Computed values

Calculations on Al2TeS2 in No. 36 with HSE yield a calculated least direct gap of 3.12 eV. Calculations on BaSrPt in No. 216 with r2SCAN+rVV10 yield a bulk modulus of 34 GPa, a shear modulus of 10 GPa and a Young's modulus of 27 GPa. Calculations on K4NO4(NO3) in No. 8 with HSE yield a calculated band gap of 2.60 eV. Calculations on Co15Ir8B6 in No. 225 with r²SCAN yield a largest atomic moment of 2.25 μB, a magnetisation of 1.04 T, a size of the spin polarisation at Fermi level of 31 % and a lead of parallel spins over the best other order of 27 meV per magnetic atom. Calculations on NaLaPo2 in R-3m with HSE yield a calculated least direct gap of 2.61 eV. With PBEsol, we obtain for Si: the Si(001) surface with 3 Ge and 1 Si added, structure 4eb775 an energy from the start of -0.60 eV. Calculations on V2CP MAX phase(10-11) with r2SCAN+rVV10 yield a surface energy of 2.60 J/m². With DD-RSH-CAM, we obtain for beta-MgCl2 in No. 164 a calculated band gap of 8.99 eV. In the lab, MgCl2 (R-3m) shows a band gap of 9.2 eV. With r²SCAN, we obtain for MgO: MgO with 1 C, 2 O, 1 Ti and 1 H added, and 1 Mg removed, in charge state +1, structure 8f6919 an energy from the start of -11.32 eV. Calculations on the anion-first AlIn3P2As2-on-Ga3InAs4 heterojunction at a strain of −0.5% with GGA-PBEsol yield a size of the barrier's strain of 2.42 %. With HSE, we obtain for SrHCl in No. 129 a calculated band gap of 5.07 eV. Calculations on RbAlMo2O8 in No. 147 with r²SCAN yield a volume of 16.5 Å³ per atom.